Simulation summary

- pristine Cu(111) after an uptake of 13.7 H atoms nm⁻², recoil ejection of Cu from the surface, kick along the outward normal to the Cu atom, which has 9 Cu-Cu and 3 Cu-H bonds to the surface and lies 0.79 Å below the highest atom, 0.66 nm² cell at 0 K, one trajectory after a recoil of 5.653 eV: r²SCAN molecular dynamics outward z-displacement of Cu at time 13.95 fs 0.57 angstrom, outward z-displacement of Cu at time 24.95 fs 1.00 angstrom, outward z-displacement of Cu at time 40.35 fs 1.57 angstrom, outward z-displacement of Cu at time 55.75 fs 2.07 angstrom, outward z-displacement of Cu at time 73.35 fs 2.53 angstrom, outward z-displacement of Cu at time 97.55 fs 3.02 angstrom